Sr2ZrHfO6 (P4mm) by PW91 (remark: doubtful: it includes the strain energy of another functional's geometry) -> relative energy vs. the Amm2 polymorph 0.21 meV per atom
tetragonal BaTiO3 (P4mm) by rSCAN (remark: doubtful: it includes the strain energy of another functional's geometry) -> relative energy vs. the Amm2 polymorph 1.11 meV per atom